With r2SCAN with half a core hole, we obtain for an O atom (neighbours Ga at 1.86 Å (which has 3 O), In at 2.06 Å (5 O), In at 2.11 Å (5 O); 2.39 Å from the defect) at an O vacancy (charge 0; the missing O was bonded to 2 In and 1 Ga; nearest metals Ga at 1.6 Å, In at 1.9 Å, In at 2.6 Å, Ga at 3.1 Å and In at 3.6 Å) in a-InGaO (In:Ga = 2:1) (broadened by 1 eV, energy scale aligned to the experimental peak of ZnO) (remark: not checked against measurements; a learned potential made the glass) a maximum cross-section σ_max of the 1st of 3 O K-edge absorption peaks of 0.79 Mb, an O K-edge XANES peak height (absolute cross section, 2nd of 3 peaks) of 1.05 Mb and an O K-edge XANES peak cross-section (peak 3 of 3) of 0.40 Mb.

Calculations on an O atom (neighbours Ga at 1.85 Å (which has 4 O), In at 2.06 Å (5 O), In at 2.13 Å (6 O)) in amorphous InGaZnO4 (a-InGaZnO4) (pristine, quenched model 5, 1 eV broadening, energies calibrated against the measured ZnO peak) with r2SCAN with half a core hole (remark: not checked against measurements; a learned potential made the glass) yield a maximum cross-section σ_max of the 1st of 2 O K-edge absorption peaks of 1.01 Mb and an O K-edge XANES peak height (absolute cross section, 2nd of 2 peaks) of 0.92 Mb.

Calculations on the mean spectrum of 8 random O atoms in amorphous In-Ga-Zn-O (In:Ga:Zn = 10:1:1) (pristine, quenched model 7, 1 eV broadening, energies calibrated against the measured ZnO peak) with r2SCAN with a full core hole (remark: not checked against measurements; a learned potential made the glass) yield a maximum cross-section σ_max of the 1st of 2 O K-edge absorption peaks of 0.91 Mb and an O K-edge XANES peak height (absolute cross section, 2nd of 2 peaks) of 0.73 Mb.

Calculations on an O atom (neighbours Ga at 1.83 Å (which has 4 O), Zn at 1.94 Å (4 O), In at 2.35 Å (6 O), In at 2.50 Å (6 O); 2.53 Å from the defect) at an O vacancy (charge +2; the missing O was bonded to 2 In and 1 Ga; nearest metals Ga at 2.3 Å, In at 2.5 Å, In at 2.6 Å, Zn at 2.9 Å and In at 3.1 Å) in amorphous In-Ga-Zn-O (In:Ga:Zn = 3:2:1) (broadened by 1 eV, energy scale aligned to the experimental peak of ZnO) with r2SCAN with a full core hole (remark: not checked against measurements; a learned potential made the glass) yield a maximum cross-section σ_max of the 1st of 2 O K-edge absorption peaks of 1.14 Mb and an O K-edge XANES peak height (absolute cross section, 2nd of 2 peaks) of 0.45 Mb.

Calculations on an O atom (of a hydroxyl; neighbours Zn at 1.99 Å (which has 4 O), Zn at 2.04 Å (4 O), Zn at 2.10 Å (5 O); H at 0.966 Å; 0.97 Å from the defect) at interstitial H (charge +1; as a hydroxyl; nearest metals Zn at 2.3 Å, Zn at 2.4 Å, Zn at 2.4 Å, Zn at 2.5 Å and Zn at 2.9 Å) in a-InZnO (In:Zn = 1:5) (broadened by 1 eV, energy scale aligned to the experimental peak of ZnO) with LAK with a full core hole on r2SCAN geometries (remark: not checked against measurements; a learned potential made the glass; includes a lasting rearrangement of the glass) yield a maximum cross-section σ_max of the 1st of 5 O K-edge absorption peaks of 1.07 Mb, an O K-edge XANES peak height (absolute cross section, 2nd of 5 peaks) of 0.89 Mb, an O K-edge XANES peak cross-section (peak 3 of 5) of 0.87 Mb, a cross section at the 4th of 5 maxima in the O K-edge XANES of 0.60 Mb and a cross section at the 5th of 5 maxima in the O K-edge XANES of 0.43 Mb.

With r2SCAN with a full core hole, we obtain for an O atom (of a hydroxyl; neighbours Ga at 1.96 Å (which has 5 O), Zn at 2.00 Å (4 O); H at 0.976 Å; 0.98 Å from the defect) at interstitial H (charge +1; as a hydroxyl; nearest metals Ga at 2.4 Å, Zn at 2.6 Å, Zn at 2.6 Å, Ga at 2.8 Å and Zn at 3.1 Å) in amorphous In-Ga-Zn oxide (In:Ga:Zn = 1:3:6) (1 eV broadening, energy scale calibrated to ZnO's measured peak) (remark: not checked against measurements; a learned potential made the glass) a maximum cross-section σ_max of the 1st of 3 O K-edge absorption peaks of 1.25 Mb, an O K-edge XANES peak height (absolute cross section, 2nd of 3 peaks) of 1.27 Mb and an O K-edge XANES peak cross-section (peak 3 of 3) of 0.52 Mb.

Calculations on an O atom (neighbours Ga at 1.94 Å (which has 6 O), Ga at 1.97 Å (5 O), In at 2.06 Å (5 O); 2.81 Å from the defect) at an O vacancy (charge 0; the missing O was bonded to 2 In and 1 Ga; nearest metals In at 2.2 Å, In at 2.3 Å, Ga at 2.9 Å, In at 3.0 Å and Zn at 3.4 Å) in amorphous In-Ga-Zn-O (In:Ga:Zn = 2:3:1) (broadened by 1 eV, energy scale aligned to the experimental peak of ZnO) with LAK with a full core hole on r2SCAN geometries (remark: not checked against measurements; a learned potential made the glass; it may ionize in a larger cell) yield a maximum cross-section σ_max of the 1st of 3 O K-edge absorption peaks of 0.45 Mb, an O K-edge XANES peak height (absolute cross section, 2nd of 3 peaks) of 0.93 Mb and an O K-edge XANES peak cross-section (peak 3 of 3) of 0.84 Mb.

With r2SCAN with half a core hole, we obtain for an O atom (neighbours Ga at 1.88 Å (which has 4 O), Zn at 1.94 Å (4 O), Zn at 2.03 Å (5 O), In at 2.26 Å (5 O)) in amorphous In-Ga-Zn-O (In:Ga:Zn = 1:1:2) (pristine, quenched model 6, 1 eV broadening, energies calibrated against the measured ZnO peak) (remark: not checked against measurements; a learned potential made the glass) a maximum cross-section σ_max of the 1st of 4 O K-edge absorption peaks of 1.03 Mb, an O K-edge XANES peak height (absolute cross section, 2nd of 4 peaks) of 0.97 Mb, an O K-edge XANES peak cross-section (peak 3 of 4) of 1.05 Mb and a cross section at the 4th of 4 maxima in the O K-edge XANES of 0.74 Mb.

With r2SCAN with half a core hole, we obtain for an O atom (neighbours Ga at 1.81 Å (which has 4 O), Ga at 1.86 Å (4 O), Zn at 1.97 Å (4 O)) in amorphous In-Ga-Zn oxide (In:Ga:Zn = 1:3:2) (defect-free, quenched sample 6, 1 eV broadening, energy scale calibrated to ZnO's measured peak) (remark: not checked against measurements; a learned potential made the glass) an absorption cross-section at the only O K-edge peak of 1.13 Mb.